DFT results

| Compound | Space group | Case | Functional | Remark | Result |
|---|---|---|---|---|---|
| amorphous In-Zn oxide (In:Zn = 1:2) | - | O atom (bonded to 1 In and 3 Zn; 2.66 Å from the defect) at an O vacancy holding two H (charge +2; as one H on metal and a hydroxyl; the missing O was bonded to 2 In and 2 Zn; nearest metals Zn at 1.9 Å, In at 2.4 Å, Zn at 2.7 Å, In at 2.7 Å and Zn at 3.1 Å) | HSE06 on r2SCAN geometries | such values missed their lab check; a learned potential made the glass; the sign means little, as η is near 1 | NQCC C_Q for ¹⁷O 2.71 MHz |
| clean (110) surface of molybdenum | - | one impact of a neutral 25 eV He atom, launched straight down at a 0 K slab, toward a spot 0.1 Å from the highest Mo atom, on a line 0.10 Å from a top Mo and 1.47 Å from another Mo 2.1 Å below the top | r2SCAN molecular dynamics | one trajectory, not a mean | He kinetic energy after reflection 21.53 eV; He energy retention on reflection 86.1 %; He reflection angle (from the surface normal) 13 degrees; scattering angle of reflected He relative to the incident direction 167 degrees |
| zircon (ZrSiO4) | - | F_O–v_Zr pair, charge 0, spin 1/2, about C1 symmetry, nucleus: O with 1 Si at 1.63 Å and 2 Zr at 2.13 to 2.29 Å, 2.84 Å from the atom with the most spin | HSE06 | this charge is never the stable one | ¹⁷O A_iso -4.06 MHz; anisotropic part b of the ¹⁷O hyperfine interaction (A∥ = a_iso + 2b) -3.90 MHz; net spin within the atom's Voronoi cell 0.020 electrons; s-orbital spin population in the atom's PAW sphere 0.001 electrons; p-orbital spin population in the atom's PAW sphere 0.018 electrons |
| an adlayer of atomic C on Ir(100) | - | 1.19 nm² cell | rev-vdW-DF2 | - | work function for an areal density of 6.7 adsorbates per nm² 5.70 eV; Bader net charge per adsorbed species (mean) at 6.7/nm² -0.59 e |
| unsupported 2-cation-layer Hf0.5Zr0.5O2 (111) slab cleaved from the centrosymmetric orthorhombic Pbcn phase | - | Miller indices referred to a 4.9 × 5.7 × 5.2 Å cell, alternating Hf and Zr planes, clean surface | r2SCAN+rVV10 | not checked against measurements; it may have no barrier to the lower form; only metastable | size of the in-plane polar shift between the cation and anion sublattices in the middle of the film 0.023 Å; absolute value of the out-of-plane polar displacement u_OOP (cations relative to anions, slab centre) 0.001 Å |
| an O vacancy near the interface of Hf0.5Zr0.5O2/SiO2 on Si(001) | - | 2.7 Å into the amorphous Hf0.5Zr0.5O2 from interface 2, the first interface of SiO2 with Hf0.5Zr0.5O2, at a site bonded to 1 Hf + 2 Zr, Fermi level at the VBM of Si, against O2 molecules | r2SCAN | one site in one model; not checked against measurements | defect formation energy in charge state +1 6.09 eV; defect formation energy in charge state 0 6.69 eV |
| reaction of adsorbed AlH3Br with adsorbed ZrBr3 to adsorbed ZrHBr3 and adsorbed AlH2Br on Al-terminated D0₂₃-ZrAl3(110) | - | - | rev-vdW-DF2 | - | Al-H bond length in the transition state (breaking bond) 2.21 Å; dTS(H-Zr), forming bond 3.04 Å; magnitude of the imaginary vibrational wavenumber at the saddle point, slab kept rigid 486 cm⁻¹; total net Bader charge of the adsorbed species in the TS geometry -2.19 e; zero-point energy correction to the forward activation energy -0.04 eV |
| tantalum | No. 229 | randomly distributed Ge_Ta substitutional defects, 3.0 defects per 100 lattice sites | r2SCAN on PBEsol geometries | - | approximate Ta share of the projected DOS at the Fermi level 100 %; approximate Ge share of the projected DOS at the Fermi level 0.0 % |